First-principles data

Au6Zn8Ga (space group R-3) was studied in r2SCAN, where its lattice parameter a equals 7.435 Å, its cell length c equals 16.20 Å, its mass per unit volume equals 11.40 g/cc, its average nearest-neighbor distance ⟨dNN⟩ equals 2.570 Å and its shortest interatomic contact equals 2.554 Å.

Zn_{Al} in Al2InSc4N7 (space group No. 166) (Zn doping level: 16.7%) was studied in r2SCAN, where its lattice parameter a equals 3.138 Å, its cell length c equals 53.08 Å, its average distance from the impurity site to the 6 nearest atoms equals 2.244 Å and its volumetric strain based on volume per atom equals 0.889 %.

Mg substituting for Ca in CaCu3Se3 (space group R-3) (1 in 4) was studied in r2SCAN, where its lattice parameter a equals 6.869 Å, its cell length c equals 20.40 Å, its average distance from the impurity site to the 6 nearest atoms equals 2.804 Å and its volumetric strain based on volume per atom equals -1.960 %.

AlIn4P3As2 (space group No. 8) was studied in r2SCAN, where its lattice parameter a equals 7.218 Å, its length of lattice vector b equals 20.87 Å and its cell length c equals 4.160 Å.

Within r2SCAN, Hf substituting for Ta (site 2 of 2) in ZrTiTa2Si8 (space group Pmm2) (1 in 8) is found to have a lattice parameter a of 3.577 Å, a length of lattice vector b of 3.600 Å, a cell length c of 14.16 Å, an average distance from the impurity site to the 10 nearest atoms of 2.743 Å and a volumetric strain based on volume per atom of 0.509 %.

Within r2SCAN, Cu2Rh (space group No. 164) is found to have a lattice parameter a of 2.618 Å, a cell length c of 6.269 Å, a mass per unit volume of 10.26 g/cc, an average nearest-neighbor distance ⟨dNN⟩ of 2.542 Å and a shortest interatomic contact of 2.504 Å.

Mo substituting for Cr in CrCo2Ga (space group Fm-3m) (1 in 8) was studied in PBEsol, where its lattice parameter a equals 5.668 Å, its average distance from the impurity site to the 8 nearest atoms equals 2.460 Å and its volumetric strain based on volume per atom equals 1.374 %.

Within r2SCAN, Au_{Cu} in Al4Cu2Co (space group No. 12) (1 of 10 replaced) is found to have a lattice parameter a of 8.389 Å, a length of lattice vector b of 2.785 Å, a cell length c of 8.033 Å, an average distance from the impurity site to the 12 nearest atoms of 2.735 Å and a volumetric strain based on volume per atom of 1.339 %.

SbN2Te2 (space group P-1) was studied in r2SCAN+D3(BJ), where its lattice parameter a equals 4.086 Å, its length of lattice vector b equals 4.086 Å and its cell length c equals 10.57 Å.

Within HSE06, Ge_{O} (site 3 of 3) in Ta4SrO11 (space group No. 182) (1 of 22 replaced) is found to have a lattice parameter a of 6.253 Å, a cell length c of 12.41 Å, an average distance from the impurity site to the 2 nearest atoms of 2.374 Å and a volumetric strain based on volume per atom of 1.542 %.

TiKPSe5 (space group No. 2) was studied in HSE06, where its lattice parameter a equals 18.86 Å, its length of lattice vector b equals 7.425 Å and its cell length c equals 6.902 Å.

cesium tetrabromogallate (space group No. 62) was studied in PBEsol, where its lattice parameter a equals 12.15 Å, its length of lattice vector b equals 7.400 Å and its cell length c equals 10.07 Å.

Fe_{Co} (site 3 of 3) in NiCo3Si4 (space group No. 123) (Fe doping level: 8.33%) was studied in PBEsol, where its lattice parameter a equals 3.893 Å, its cell length c equals 5.571 Å, its average distance from the impurity site to the 8 nearest atoms equals 2.401 Å and its volumetric strain based on volume per atom equals 0.291 %.

Within r2SCAN, Sb_{Si} (4-fold site) in NiIrSi4 (space group No. 166) (1 of 16 replaced) is found to have a lattice parameter a of 3.949 Å, a cell length c of 19.56 Å, an average distance from the impurity site to the 4 nearest atoms of 2.525 Å and a volumetric strain based on volume per atom of 3.639 %.

Cu3NiZr2Si4 (space group No. 115) was studied in r2SCAN, where its lattice parameter a equals 3.745 Å and its cell length c equals 10.01 Å.

Within HSE06, Cl substituting for N (site 1 of 2) in orthorhombic BeSiN2 (space group Pna21) (12.5% Cl) is found to have a lattice parameter a of 5.184 Å, a length of lattice vector b of 5.902 Å, a cell length c of 4.816 Å, an average distance from the impurity site to the 4 nearest atoms of 2.250 Å and a volumetric strain based on volume per atom of 11.11 %.